Computed values

* Ti$_{3}$B$_{2}$ in P4/mbm, vanadium-for-titanium substitution (12-fold site), 1-in-18 replacement: TPSS electronic density of states near the Fermi level (within about 0.4 eV) 0.946 states/eV per atom
* NbSn$_{2}$S$_{6}$ in P$\bar{3}$1m: DFT (LDA) electronic density of states near the Fermi level (within about 0.2 eV) 0.238 states/eV per atom